DFT results

Q: What does HSE06 give for Pb2MgNSb (P4/mmm, No. 123) (remark: doubtful: it includes the strain energy of another functional's geometry)?
A: The formation energy is 0.10 eV atom⁻¹.

Q: What does r²SCAN give for Ca2HfTiO6 (calcium hafnium titanium oxide) (P4/mcc, No. 124)?
A: The formation energy is -3.56 eV atom⁻¹.

Q: What does vdW-DF-C09 give for Ca4Au2O (calcium gold oxide) (P21/m, No. 11) (remark: doubtful: it includes the strain energy of another functional's geometry)?
A: The formation energy is -1.28 eV atom⁻¹.

Q: What does r²SCAN give for MgTiRh4Zn2 intermetallic (P4/mmm, No. 123)?
A: The formation energy is -0.69 eV atom⁻¹.

Task: estimate the r²SCAN result for La2NiAl4Si2 (lanthanum nickel aluminum silicide) (I4/mmm, No. 139).
Answer: formation energy -0.62 eV atom⁻¹

Q: What does r²SCAN give for KAuCdTe2 (potassium gold cadmium telluride) (P2/c, No. 13)?
A: The formation energy is -0.65 eV atom⁻¹.

Task: estimate the HSE06 result for Ag2Co8Ni (C2/m) (remark: doubtful: it includes the strain energy of another functional's geometry).
Answer: formation energy 0.06 eV atom⁻¹

Q: What does PBEsol give for CaPb2SnTe3S (Pm, No. 6)?
A: The formation energy is -0.69 eV atom⁻¹.

Q: What does MACE-MPA-0 (machine-learned potential) give for FeCo6Pd intermetallic (Pmm2, No. 25)?
A: The formation energy is 0.04 eV atom⁻¹.

Task: estimate the HSE06 result for TaNb4 intermetallic (C2/m, No. 12).
Answer: formation energy 0.00 eV atom⁻¹

Task: estimate the MACE-MPA-0 (machine-learned potential) result for InBiS2 (indium bismuth sulfide) (R-3m, No. 166).
Answer: formation energy -0.38 eV atom⁻¹

Task: estimate the PET-OMat-S (machine-learned potential) result for Sc4RhCu2Pb (R-3m).
Answer: formation energy -0.47 eV atom⁻¹